First-principles data

PtCo$_4$Ni [P3m1, no. 156]; DFT-LDA; volume: 11.1 Å³/atom
YPo [P6$_3$/mmc, no. 194]; PET-MAD-S 1.6 (machine-learned potential); shear modulus (Hill average): 28.80 GPa; Young's modulus (Hill average): 73.19 GPa; elastic constant C11: 86.37 GPa; elastic constant C12: 31.35 GPa; elastic constant C13: 36.46 GPa; elastic constant C33: 98.99 GPa
Zr$_2$Ti$_2$CrN$_5$ [Cm, no. 8], 120° spin spiral; DFT (PBEsol); lattice constant a: 5.320 Å; lattice constant b: 3.070 Å; lattice constant c: 12.51 Å; density: 6.572 g/cm³; mean distance to the nearest neighbour: 2.139 Å
CsRbOsO$_4$ [I-4, no. 82]; r2SCAN+rVV10; volume: 25.8 Å³/atom
LiAuH$_2$ [R-3m, no. 166]; DFT (PBEsol); bulk modulus: 50 GPa
NbCo3NiAg [Cm], Cm order with 33% unlike pairs; MACE-MPA-0 (machine-learned potential); energy of formation: -0.02 eV/atom
Y7Ni2TeSe [Imm2]; r2SCAN+rVV10; density of states within about 0.4 eV of the Fermi level: 0.830 states/eV per atom
MgHg$_5$Se$_6$ [R32, no. 155]; MGGAC; computed smallest direct gap: 0.705 eV
Pb$_3$Zn$_3$S$_2$Se$_4$ [P3m1, no. 156]; SCAN0; computed band gap: 1.71 eV
FePdSe$_4$ [P2$_1$/c, no. 14]; DFT (PBEsol); elastic Debye temperature: 354.1 K
LaScPtNiZn4 [Amm2]; r2SCAN meta-GGA; lattice constant a: 7.538 Å; lattice constant b: 3.937 Å; lattice constant c: 9.621 Å; density: 8.132 g/cm³; mean distance to the nearest neighbour: 2.541 Å
In$_2$O$_2$ClBr [Pmm2, no. 25]; MACE-MPA-0+D3(BJ) (machine-learned potential) (remark: without LO-TO splitting); top optical phonon: 580 cm-1